Calculated properties

At the HSE06 level, Hf on Al's site next to a vacancy of O in theta-Al2O3 in C2/m (charge 0, spin 1/2, on the Al site with 6 O at a mean 1.93 Å and the O site with 3 Al at a mean 1.79 Å, about Cs symmetry, nucleus: O with 3 Al at 1.78 to 1.87 Å, 3.95 Å from the atom with the most spin, mean of 2 alike) shows a Fermi contact hyperfine coupling a_iso of ¹⁷O of 0.71 MHz, an A_dip(¹⁷O) (A∥ = A_iso + 2A_dip) of -0.98 MHz, an electric quadrupole interaction constant eQV_zz/h of O-17 of 2.85 MHz, an EFG asymmetry parameter η of 0.09, a site spin magnetisation (Voronoi-cell integration) of 0.001 electrons and a spin-up minus spin-down p occupation in the atom's PAW sphere of 0.001 electrons. At the r2SCAN level, Pd at the Σ19 symmetric tilt grain boundary of bcc Mo with boundary plane (116) and tilt axis [1-10] (areal solute density 1/0.61 nm⁻²) (remark: not checked against measurements) shows a FS segregation energy with the solute staying at the site exposed by cleavage, substitutional site in bulk Mo as zero (negative = bound) of -2.03 eV. At the PBEsol level, trigonal Pd2Al3 in P-3m1 (D5₁₃ structure, uniaxial tension along [10-10], all other stress components relaxed) (remark: the same calculation in r2SCAN missed its lab check) shows a theoretical tensile strength, taken at the first true-stress peak of 14.5 GPa. According to harmonic transition-state theory on r2SCAN+rVV10//rev-vdW-DF2, the reaction SiH2I2* → SiHI2* + H* on Si-terminated Mo3Si(110) precovered with 3.7 PF3 per nm² (slab area 1.35 × 10⁻¹⁴ cm² per cell) (remark: the same calculation in rev-vdW-DF2 missed its lab check on clean surfaces' barriers; the layer rearranges into a higher form than its reference, and a lower one may exist; an adsorbed state may be short-lived; the saddle is mainly another motion than the bond's breaking) has a log10 of the reverse reaction rate per site in s⁻¹ at unit coverages and 300 °C of 9.3. At the rev-vdW-DF2 level, Zn_n (n = 5) on bare rutile-phase TiO2(110) (no chemical reaction with the support) (remark: the same calculation in r2SCAN+rVV10 missed its lab check; depends on the slab's thickness; the flat form isn't level) shows a flat-lying to heaped or upright conversion energy of 0.01 eV. At the HSE06 level, N on O's site near the interface of Al2O3 on GaN(0001) (2.7 Å into the amorphous Al2O3 from interface 1, the Ga face, (0001), of GaN against Al2O3, at a site bonded to 3 Al) (remark: one site in one model; this method missed its lab check) shows an ε(0/-1) − E_VBM, GaN of 1.48 eV, a thermodynamic transition level (0/-1), energy below the conduction band edge of GaN of 1.73 eV, a Fermi level above the amorphous Al2O3 VBM at which charge states 0 and -1 have equal formation energy of 2.18 eV and a CTL (0/-1) depth below the a-Al2O3 CBM of 3.25 eV. According to PBEsol on HSE06 geometries, Sc on Hf's site next to Ti on Hf's site in HfO2 in Pca21 (charge 0, spin 1/2, about C1 symmetry, nucleus: Hf with 7 O at 2.02 to 2.30 Å, 2.3 Å from the atom with the most spin) (remark: hardly checked against measurements for such a metal; a lower, rearranged state exists; the electron may be partly the host's own; the isotropic part lacks core polarization) has a ¹⁷⁷Hf Fermi contact hyperfine interaction of -10.7 MHz and a ¹⁷⁷Hf dipolar HFC A_dip (A∥ = A_iso + 2A_dip) of -0.34 MHz. According to HSE06, a H_i-Li_Be pair in wurtzite BeO in P6_3mc (lowest formation energy configuration for each q) (remark: the pair may not be bound; not checked against measurements) has a trace of the relaxation volume tensor for q = -2, EF at the VBM of 12.7 Å^3, a relaxation volume for q = -2, EF at the CBM of -3.3 Å^3, a gradient of formation energy against tensile biaxial strain, (001) plane, charge -2, p-type limit (EF at VBM) of -406 meV/%, a dE_f/dε for uniaxial stress ∥ [100] (ε > 0 in tension, q = -2, EF = E_VBM, min. over orientations) of -159 meV/% and a max ∂E_form/∂ε for [100] uniaxial stress, tension positive, maximum taken over orientations, charge state q = -2, εF = VBM of -149 meV/%. According to r2SCAN+rVV10, the reaction O-H* + GaCl3 → O-GaCl2* + HCl (first ligand exchange) on hydroxylated rutile SnO2(110) with terminal OH at 4.7 nm⁻² and bridging OH at 4.7 nm⁻² (slab model with a 1.29 nm² lateral cell) (remark: other bonds change too; sensitive to the slab's thickness) has a ΔE_ZPE of the intrinsic activation barrier (adsorbed state → TS) of -0.14 eV and a zero-point correction to E_ads before reaction of 0.03 eV. At the r2SCAN+rVV10 level, charge-compensated La/Y co-doped polar orthorhombic HfO2 (Pca2_1) with La on 3.12% and Y on 3.12% of cation sites and vacancies on 1.56% of O sites (cell and ions relaxed to zero stress, single Hf30LaYO63 SQS cell) shows a mean static k value at fixed strain of 21.4, an εaa(0) at fixed strain, a being the long axis of 19.3, a clamped static relative permittivity along b of 22.4 and a polar-axis (c) static dielectric constant, strain-clamped of 22.5. At the ωB97M-V//r2SCAN+rVV10 level, the ligand transfer F* + BCl3 → Cl* + BFCl2, which hands Cl to a top Ga atom (originally bonded to 3 F and 2 O) on fluorinated β-Ga2O3(010), θ(F) = 11.6 nm⁻² (periodic surface cell, 1.37 nm² in area) (remark: not checked against measurements; the surface is metastable, as it has a lower form) shows a ΔE_ads before reaction (negative if bound) of -1.53 eV. According to r2SCAN-D4/SMD//B3LYP-D4, the rupture of the Si–N linkage of Si(NHSiH3)(OH)2-NHSiH3, a molecular model of silicon nitride, by HF together with H3PO4 in aqueous medium (associative alternative to the most favorable pathway found, 1 M etchant as a preformed complex, 3 added explicit waters) (remark: this method missed its lab check; ωB97M-V's Si-N barriers are far below those from measured etch rates) has an activation free energy at 25 °C (largest rise from the reactants or any earlier minimum) of 37.4 kJ/mol.